Y₃AuZn₂ [P4/mmm] by GGA-PBEsol => formation energy -0.54 eV per atom
Mg₂ZnAl [P6₃/mmc] by MS-PBEl (remark: doubtful: it includes the strain energy of another functional's geometry) => formation energy 0.04 eV per atom
InAlGaAs₂P [Cm] by LAK (remark: doubtful: it includes the strain energy of another functional's geometry) => formation energy -0.48 eV per atom
Al₃BNP₃ [Cm] by MACE-MPA-0 (machine-learned potential) => formation energy -0.46 eV per atom
Cd3ZnTe4 [Pm] by GGA-PBEsol => formation energy -0.37 eV per atom
K₂YBiSe₂S₂ [P2/m] by GGA-PBEsol => formation energy -1.33 eV per atom
SiP [R3m] by rev-vdW-DF2 => formation energy -0.14 eV per atom [measured: SiP (Cmc21): formation enthalpy = -0.321 eV/atom (298 K)]
Al3Au2Zn [P4/mmm] by GGA-PBEsol => formation energy -0.20 eV per atom